With r2SCAN+rVV10, we obtain for the band of the scissor of NH2 bonded to Si (one mode per cell) at the reacting site after the step NH3(g) → NH2* + H* (at two bonded surface atoms (bare Si and bare Si)) on otherwise H-saturated Si(110) surface (1.3 nm² surface cell) (remark: not checked against measurements; the product may have lower forms) an infrared intensity (per cell, field normal to the surface) of 6.7 km/mol.